Task: estimate the r2SCAN+rVV10 result for Sn3TeSe8 [R-3m] (at 300 K).
Answer: frequency below which phonons contribute 50% of κ_L 35 cm^-1 and frequency below which phonons contribute 90% of κ_L 85 cm^-1

Q: What does r²SCAN give for chromatite (CrCaO4)?
A: The avg. on-site spring constant k of Ca is 115 N/m, the avg. on-site spring constant k of Cr is 1022 N/m and the avg. on-site spring constant k of O is 271 N/m.

Q: What does r2SCAN+U give for ferrobustamite (FeCa5Si6O18) (at a temperature of 300 K)?
A: The 100 × F_cubic/F_harmonic at classical thermal displacements is 14, the % of heat-carrying phonon scattering from 4ph processes is 11 and the percentage of κ_lat carried by phonon coherences is 21.

Q: What does r²SCAN give for rhombohedral Sn2Ru3Nb2 [R3m]?
A: The specific heat at constant volume at 298 K is 0.225 J/(g K).

Q: What does r²SCAN give for tetragonal In2CuPS2 [I-4m2]?
A: The one-dimensional rms displacement of Cu atoms at 298 K is 0.136 angstrom, the one-dimensional rms displacement of In atoms at 298 K is 0.102 angstrom, the one-dimensional rms displacement of P atoms at 298 K is 0.098 angstrom and the one-dimensional rms displacement of S atoms at 298 K is 0.097 angstrom.

Task: estimate the r²SCAN result for Co2N [Pnnm].
Answer: average phonon frequency 295 cm^-1, Debye temperature from the mean lattice vibrational frequency 567 K, maximum phonon gap 91 cm^-1, ZPE 54.9 meV atom⁻¹ and specific heat at constant volume at 298 K 0.467 J/(g K)

Task: estimate the r2SCAN with spin–orbit coupling result for electrons in the conduction band of monoclinic Cs2S2O8 [P21/c] (remark: The electrons are so heavy that they may hop rather than move in bands, which the calculation assumes).
Answer: maximum power factor divided by relaxation time at 300 K 2.1 ×10¹⁰ W/(m K² s), maximum power factor divided by relaxation time at 600 K 1.2 ×10¹⁰ W/(m K² s) and maximum power factor divided by relaxation time at 900 K 0.79 ×10¹⁰ W/(m K² s)

Q: What does r²SCAN give for SrMn2P2 [I4/mmm] (at 300 K)?
A: The frequency below which phonons contribute 50% of κ_L is 69 cm^-1 and the frequency below which phonons contribute 90% of κ_L is 159 cm^-1.

Q: What does r2SCAN+rVV10 give for rhombohedral YOCl?
A: The calculated minimum vertical gap between the valence and conduction bands is 5.18 eV.

Task: estimate the r²SCAN result for NbAs [I41md].
Answer: Nb c-axis RMS displacement at 298 K 0.056 angstrom, u_rms,⊥c(Nb, 298 K) 0.054 angstrom, As c-axis RMS displacement at 298 K 0.061 angstrom and u_rms,⊥c(As, 298 K) 0.058 angstrom

Q: What does HSE06 with spin–orbit coupling give for electrons in In2GeTe4 [I-4]?
A: The Seebeck coefficient at 600 K and a carrier concentration of 1e+18 cm⁻³ is -671 uV/K, the Seebeck coefficient at 600 K and a carrier concentration of 1e+19 cm⁻³ is -473 uV/K, the Seebeck coefficient at 600 K and a carrier concentration of 1e+20 cm⁻³ is -280 uV/K and the Seebeck coefficient at 600 K and a carrier concentration of 1e+21 cm⁻³ is -112 uV/K.

Q: What does HSE06 with spin–orbit coupling give for electrons in the conduction band of tetragonal WCaO4 [I41/a]?
A: The Seebeck coefficient at 600 K and a carrier concentration of 1e+18 cm⁻³ is -761 uV/K, the Seebeck coefficient at 600 K and a carrier concentration of 1e+19 cm⁻³ is -562 uV/K, the Seebeck coefficient at 600 K and a carrier concentration of 1e+20 cm⁻³ is -366 uV/K and the Seebeck coefficient at 600 K and a carrier concentration of 1e+21 cm⁻³ is -181 uV/K.